Calculated properties

With HSE06 + SOC, we obtain for negative charge carriers (e⁻) in S3Sr (P-42_1m) a Seebeck coefficient at 600 K (doping 1e+18 per cm³) of -626 μV/K, a Seebeck coefficient at 600 K (doping 1e+19 per cm³) of -429 μV/K, a Seebeck coefficient at 600 K (doping 1e+20 per cm³) of -245 μV/K and a Seebeck coefficient at 600 K (doping 1e+21 per cm³) of -116 μV/K. Calculations on negative charge carriers (e⁻) in PtSe2 (R-3m) with r2SCAN + SOC (remark: The undoped crystal's own electrons and holes change the coefficient by 10 μV/K or more up to 10¹⁸ per cm³ at 300 K, up to 10²⁰ at 600 K and up to 10²⁰ at 900 K, and the second set's often at heavier doping and lower temperature too. Those values hang on the gap, and on giving electrons and holes the same relaxation time. r2SCAN usually makes a gap too narrow. HSE06 gives these bands a gap of 0.46 eV) yield a Seebeck coefficient at 600 K (doping 1e+18 per cm³) of -160 μV/K, a Seebeck coefficient at 600 K (doping 1e+19 per cm³) of -208 μV/K, a Seebeck coefficient at 600 K (doping 1e+20 per cm³) of -265 μV/K and a Seebeck coefficient at 600 K (doping 1e+21 per cm³) of -118 μV/K. Calculations on holes in AgGaTe2 (P-4m2) with HSE06 + SOC yield a Seebeck coefficient at 600 K (doping 1e+18 per cm³) of 285 μV/K, a Seebeck coefficient at 600 K (doping 1e+19 per cm³) of 298 μV/K, a Seebeck coefficient at 600 K (doping 1e+20 per cm³) of 164 μV/K and a Seebeck coefficient at 600 K (doping 1e+21 per cm³) of 70 μV/K. Calculations on holes in Mg3HgSe4 (P-43m) with HSE06 + SOC yield a Seebeck coefficient at 600 K (doping 1e+18 per cm³) of 679 μV/K, a Seebeck coefficient at 600 K (doping 1e+19 per cm³) of 481 μV/K, a Seebeck coefficient at 600 K (doping 1e+20 per cm³) of 288 μV/K and a Seebeck coefficient at 600 K (doping 1e+21 per cm³) of 131 μV/K.